Simulation summary

According to rev-vdW-DF2//r²SCAN+rVV10, the reaction Co(OCH3)* + Cl* → Co vacancy + CoCl(OCH3)(g) at a top Co atom (originally bonded to 5 Cl) on CoCl2(10-14) (1.49 nm² cell) (remark: not checked against measurements) has an etch product desorption energy of 2.18 eV.
At the r²SCAN+rVV10 level, the reaction Zr(OiPr)2* + 2 F* → Zr vacancy + ZrF2(OiPr)2(g) at a top Zr atom (originally bonded to 6 F) on beta-ZrF4 (100) (1.54 nm² surface cell) (remark: not checked against measurements; a state may be metastable) shows an etch product desorption energy of 4.26 eV.
According to HSE06-D3(BJ)//r²SCAN+rVV10, the reaction Sn(HCOO)4* + 4 H* (on O) → Sn vacancy holding 4 H + Sn(HCOO)4(g) at a top Sn atom (originally bonded to 5 O) on bare rutile SnO2(110) (1.29 nm² cell) (remark: not checked against measurements; a state may be metastable; sensitive to the slab's thickness; the last uptake includes an O atom's return to its site) has an etch product desorption energy of 3.40 eV.
At the rev-vdW-DF2//r²SCAN+rVV10 level, the reaction Mn(NH3)* + 2 Cl* → Mn vacancy + MnCl2(NH3)(g) at a top Mn atom (originally bonded to 5 Cl) on MnCl2 (10-14) (1.58 nm² surface cell) (remark: not checked against measurements) shows an etch product desorption energy of 2.31 eV.
At the RPBE//r²SCAN+rVV10 level, the reaction Al(hfac)* + 2 F* → Al vacancy + AlF2(hfac)(g) at a top Al atom (originally bonded to 3 O and 3 F) on α-Al2O3(0001) slab with a fluorinated surface holding 15.3 F per nm² (1.37 nm² surface cell) (remark: not checked against measurements; a state may be metastable) shows an etch product desorption energy of -0.95 eV.
According to ωB97M-V//r²SCAN+rVV10, the reaction InCl3(THF)2* + 3 H* (on O) → In vacancy holding 3 H + InCl3(THF)2(g) at a top In atom (originally bonded to 5 O) on bare bixbyite In2O3(111) (1.78 nm² cell) (remark: not checked against measurements; a state may be metastable) has an etch product desorption energy of 2.75 eV.
According to rev-vdW-DF2//r²SCAN+rVV10, the reaction LiH* → Li vacancy + LiH(g) at a top Li atom (originally bonded to 5 F) on LiF (100) (1.18 nm² surface cell) (remark: not checked against measurements) has an etch product desorption energy of 3.36 eV.
At the ωB97M-V//r²SCAN+rVV10 level, the reaction Zn(tfac)2* → Zn vacancy + Zn(tfac)2(g) (tfac = trifluoroacetylacetonate) at a top Zn atom (originally bonded to 4 F and 1 O) on fluorinated wurtzite ZnO(10-10), with 11.9 F per nm² (1.34 nm² cell) (remark: not checked against measurements; the surface is metastable, as it has a lower form) shows an etch product desorption energy of 2.59 eV.
At the ωB97M-V//r²SCAN+rVV10 level, the reaction Al(HCOO)2* + F* → AlF(HCOO)2(g) at the added Al atom (originally bonded to 5 F) on α-AlF3(01-12) carrying one AlF3 adspecies (1.92 nm² surface cell) (remark: not checked against measurements) shows an etch product desorption energy of 4.27 eV.
According to ωB97M-V//r²SCAN+rVV10, the reaction Hf(SCH3)* + 3 F* → Hf vacancy + HfF3(SCH3)(g) at a top Hf atom (originally bonded to 6 F) on HfF4 (100) (1.52 nm² surface cell) (remark: not checked against measurements) has an etch product desorption energy of 4.00 eV.
At the HSE06-D3(BJ)//r²SCAN+rVV10 level, the reaction Hf(CH3)* + 3 F* → Hf vacancy + HfF3(CH3)(g) at a top Hf atom (originally bonded to 5 F and 1 O) on amorphous HfO2 with 6.7×10¹⁴ F atoms/cm² (1.19 nm² surface cell) (remark: not checked against measurements; one patch of a glass that a learned potential made; the surface is metastable, as it has a lower form) shows an etch product desorption energy of 3.93 eV.
At the HSE06-D3(BJ)//r²SCAN+rVV10 level, the reaction Ga(NMe2)2* + F* → Ga vacancy + GaF(NMe2)2(g) at a top Ga atom (originally bonded to 5 F) on GaF3(01-12) at its fivefold site (2.01 nm² cell) (remark: not checked against measurements; a state may be metastable) shows an etch product desorption energy of 4.13 eV.
At the ωB97M-V//r²SCAN+rVV10 level, the reaction Al(NH3)* + 3 F* → Al vacancy + AlF3(NH3)(g) at a top Al atom (originally bonded to 4 F and 2 O) on non-crystalline AlOF (restructured surface, 1.39 nm² supercell) (remark: not checked against measurements; a state may be metastable; one site of one small amorphous model) shows an etch product desorption energy of 4.82 eV.
According to RPBE//r²SCAN+rVV10, the reaction Mg(PEt3)* + 2 Cl* → Mg vacancy + MgCl2(PEt3)(g) at a top Mg atom (originally bonded to 5 Cl) on MgCl2 (10-14) (1.56 nm² surface cell) (remark: not checked against measurements) has an etch product desorption energy of 1.37 eV.
At the RPBE//r²SCAN+rVV10 level, the reaction Zr(NMe2)3* + F* → Zr vacancy + ZrF(NMe2)3(g) at a top Zr atom (originally bonded to already come out onto the surface, 6.4 Å from its site, and has 6 F) on ZrO2(-111) (monoclinic, fluorinated surface, 18.0 F/nm²) (restructured surface, 1.33 nm² supercell) (remark: not checked against measurements; includes a rearrangement of the surface; the surface has many rebuilt forms, and lower ones may exist; the surface is metastable, as it has a lower form) shows an etch product desorption energy of 0.53 eV.
At the RPBE//r²SCAN+rVV10 level, the reaction Ru(CO)5* → Ru(CO)5(g) at the added Ru atom (originally bonded to 3 Ru) on Ru(0001) with an adatom (1.57 nm² cell) (remark: not checked against measurements; a state may be metastable; its electronic state is in doubt) shows an etch product desorption energy of 0.95 eV.
According to rev-vdW-DF2//r²SCAN+rVV10, the reaction IrCl2(CO)3* → IrCl2(CO)3(g) at the added Ir atom (originally bonded to 3 Ir) on Ir(111) surface with an adatom (1.59 nm² surface cell) (remark: not checked against measurements; a state may be metastable) has an etch product desorption energy of 4.29 eV.
At the HSE06-D3(BJ)//r²SCAN+rVV10 level, the reaction MgCl2(PMe3)2* + 2 H* (on O) → Mg vacancy holding 2 H + MgCl2(PMe3)2(g) at a top Mg atom (originally bonded to 5 O) on bare MgO(100) (1.41 nm² cell) (remark: not checked against measurements; a state may be metastable) shows an etch product desorption energy of 3.36 eV.
According to r²SCAN+rVV10, the reaction La(NH3)2* + 3 Cl* → La vacancy + LaCl3(NH3)2(g) at a top La atom (originally bonded to 8 Cl) on LaCl3 (10-10) (1.96 nm² surface cell) (remark: not checked against measurements; a state may be metastable) has an etch product desorption energy of 4.47 eV.
According to r²SCAN+rVV10, the reaction ZnCl2* → Zn vacancy + ZnCl2(g) at a top Zn atom (originally bonded to 5 F) on ZnF2(110) (1.65 nm² cell) (remark: not checked against measurements; a state may be metastable) has an etch product desorption energy of 3.27 eV.
According to RPBE//r²SCAN+rVV10, the reaction Zr(CH3)2* + 2 F* → ZrF2(CH3)2(g) at the added Zr atom (originally bonded to 6 F) on β-ZrF4(100) with one added ZrF4 unit (1.54 nm² surface cell) (remark: not checked against measurements) has an etch product desorption energy of -0.85 eV.
At the HSE06-D3(BJ)//r²SCAN+rVV10 level, the reaction In(CH3)3* → In vacancy + In(CH3)3(g) at a top In atom (originally bonded to 6 F) on InF3 (01-12) (1.17 nm² surface cell) (remark: not checked against measurements; a state may be metastable) shows an etch product desorption energy of 2.04 eV.
According to rev-vdW-DF2//r²SCAN+rVV10, the reaction Ni(SCH3)* + Cl* → Ni vacancy + NiCl(SCH3)(g) at a top Ni atom (originally bonded to 5 Cl) on NiCl2 (10-14) (1.44 nm² surface cell) (remark: not checked against measurements) has an etch product desorption energy of 3.10 eV.
At the r²SCAN+rVV10 level, the reaction Sn(OCH3)* + 3 F* → Sn vacancy + SnF3(OCH3)(g) at a top Sn atom (originally bonded to 6 F) on SnF4(001) (1.65 nm² cell) (remark: not checked against measurements) shows an etch product desorption energy of 4.73 eV.
At the ωB97M-V//r²SCAN+rVV10 level, the reaction La(CH3)* + 2 F* → La vacancy + LaF2(CH3)(g) at a top La atom (originally bonded to 9 F) on LaF3 (0001) (1.33 nm² surface cell) (remark: not checked against measurements) shows an etch product desorption energy of 6.36 eV.
At the RPBE//r²SCAN+rVV10 level, the reaction YCl3* → Y vacancy + YCl3(g) at a top Y atom (originally bonded to 3 O and 3 F) on fluorinated bixbyite Y2O3(111), F areal density 3.1 × 10¹⁴ cm⁻² (1.94 nm² surface cell) (remark: not checked against measurements; a state may be metastable) shows an etch product desorption energy of 5.65 eV.
According to ωB97M-V//r²SCAN+rVV10, the reaction YH2* + F* → Y vacancy + YH2F(g) at a top Y atom (originally bonded to 8 F) on YF3 (010) (1.66 nm² surface cell) (remark: not checked against measurements) has an etch product desorption energy of 6.55 eV.
According to HSE06-D3(BJ)//r²SCAN+rVV10, the reaction Sc(HCOO)2* + F* → Sc vacancy + ScF(HCOO)2(g) at a top Sc atom (originally bonded to 5 F) on ScF3(100) at its fivefold site (1.62 nm² surface cell) (remark: not checked against measurements; a state may be metastable; the vacancy's form may be peculiar to r2SCAN+rVV10) has an etch product desorption energy of 6.17 eV.